DFT results

[HSE12s] Ba2Au4ZnGaIn2 in C222, No. 21, under biaxial strain of +2% in the (001) plane, other dimensions fixed: calculated bandgap = 0.00 eV
[PBEsol+U] ordered Mg0.25Cd0.25Zn0.5S in R3m, No. 160: harmonic average of the effective mass of holes over crystal directions = 0.552 m_e
[PBEsol] K2SeSO8 in P1: mean electronic dielectric constant ε_∞ = 2.401, directionally averaged long-wavelength refractive index = 1.550
[GW (G₀W₀@PBE)] half-Heusler TiCoSb in F-43m: calculated bandgap = 1.44 eV
[r2SCAN] pyrite-type zinc diselenide: ΔH_f = -0.43 eV per atom
[r2SCAN] In4NPAs2 in R3m, No. 160, uniaxial [1-100] strain of -2%: density of states within about 0.2 eV of the Fermi energy = 0.077 states/eV per atom, strain-induced change in total energy = 2.197 meV per atom, uniaxial stress (tension positive) = -1.470 GPa
[PBEsol] B2PAs in P-4m2, No. 115 (remark: without LO-TO splitting): highest Γ-point phonon frequency = 756 cm^-1
[r2SCAN0] Cd3SnS2Te2 in P3m1, No. 156, P = 6 GPa: calculated direct gap E_g,dir = 1.942 eV
[PET-OMAD-S (machine-learned potential)] intermetallic W2Mo4RuCu in Pmmm, No. 47 (remark: without LO-TO splitting): highest Γ-point phonon frequency = 266 cm^-1
[HSE06] scandium orthoniobate (ScNbO4) in C2/m, No. 12, (001) plane strained biaxially by +2.4%: cell volume per atom = 14.1 A^3/atom
[PBEsol] SrAg2Se2 in I4/mmm: extinction coefficient at 193 nm = 1.972
[DD-r2SCANH] rubidium silver copper sulfide RbAg2CuS2 in I4/mmm, No. 139, at the lattice parameters of RbNa2CuS2: calculated bandgap = 1.67 eV
[MACE-MPA-0 (machine-learned potential)] ordered Zn0.5Cd0.5Al0.5Ga1.5O4 in P-1, No. 2: aggregate shear-wave velocity V_S = 3.502 km/s, elastic Debye temperature θ_D = 523.7 K
[PBEsol] RbK2LaCl6 in R3 (remark: doubtful): harmonic average of the effective mass of holes over crystal directions = 9.130 m_e
[PBEsol] ordered In2Si0.5Ge1.5O7 in P1, No. 1: compression modulus = 129 GPa
[PET-OMat-S+D3(BJ) (machine-learned potential)] strontium ruthenium mercury hydride SrRuHgH6 in R3m, No. 160: modulus of rigidity (Hill average) = 23.02 GPa, E_VRH = 58.87 GPa, stiffness matrix element C11 = 112.3 GPa, stiffness matrix element C12 = 40.35 GPa, stiffness matrix element C13 = 20.21 GPa, stiffness matrix element C33 = 50.73 GPa
[MACE-MPA-0 (machine-learned potential)] intermetallic TaVCr4Ga2 in I4/mmm, No. 139 (remark: without LO-TO splitting): highest Γ-point phonon frequency = 270 cm^-1
[AK13] ordered Cs1.5Rb0.5Se in P-4m2, No. 115: mean electronic dielectric constant ε_∞ = 2.857, directionally averaged long-wavelength refractive index = 1.690
[r2SCAN] Li2SnO3 in Cmmm, +1.2% uniaxial strain along [100]: cell volume per atom = 10.4 A^3/atom
[HSE12s] intermetallic ZrAuIn in P63mc, No. 186 (remark: without LO-TO splitting): highest Γ-point phonon frequency = 187 cm^-1
[HSE06] MgPbSSe in P4/mmm, on the lattice of MgCdSSe (remark: without LO-TO splitting): highest Γ-point phonon frequency = 245 cm^-1
[rev-vdW-DF2] Te2Se in R3m, -3% biaxial strain in the (0001) plane, other dimensions held: strain-induced change in total energy = 15.62 meV per atom, average in-plane normal stress (+ tensile, − compressive) = -2.856 GPa
[GW (G₀W₀@r2SCAN)] beryllium cadmium oxide BeCdO2 in I-42d, No. 122, P = 12 GPa: calculated bandgap = 3.35 eV
[HSE06] intermetallic CrAu5 in Cmmm, No. 65, (001) plane strained biaxially by -2.25%: magnetization M = 0.00 μB/atom